Task: estimate the r²SCAN + SOC result for conduction electrons in potassium closo-hexaborate (K₂B₆H₆) (Fm3̄m).
Answer: Seebeck coefficient at 600 K (doping 1e+18 per cm³) -721 μV/K, Seebeck coefficient at 600 K (doping 1e+19 per cm³) -523 μV/K, Seebeck coefficient at 600 K (doping 1e+20 per cm³) -329 μV/K and Seebeck coefficient at 600 K (doping 1e+21 per cm³) -167 μV/K

Task: estimate the r2SCAN result for rhombohedral perovskite lanthanum aluminium oxide.
Answer: thermal pressure at 300 K (a) 4.2 MPa/K, thermal pressure at 300 K (b) 4.2 MPa/K and thermal pressure at 300 K (c) 5.7 MPa/K

Task: estimate the r2SCAN result for Nd₂AlO₃N (I4mm).
Answer: mean phonon frequency (Nd) 143 cm-1, mean phonon frequency (Al) 423 cm-1, mean phonon frequency (O) 426 cm-1 and mean phonon frequency (N) 441 cm-1

Q: What does r²SCAN + SOC give for mobile holes (h⁺) in barium triselenide (BaSe₃) (P4̄2₁m) (remark: The undoped crystal's own electrons and holes change the coefficient by 10 μV/K or more up to 10¹⁸ per cm³ at 900 K, and the second set's often at heavier doping and lower temperature too. Those values hang on the gap, and on giving electrons and holes the same relaxation time. r2SCAN usually makes a gap too narrow. HSE06 gives these bands a gap of 1.85 eV)?
A: The Seebeck coefficient at 300 K (doping 1e+18 per cm³) is 586 μV/K, the Seebeck coefficient at 300 K (doping 1e+19 per cm³) is 393 μV/K, the Seebeck coefficient at 300 K (doping 1e+20 per cm³) is 235 μV/K and the Seebeck coefficient at 300 K (doping 1e+21 per cm³) is 137 μV/K.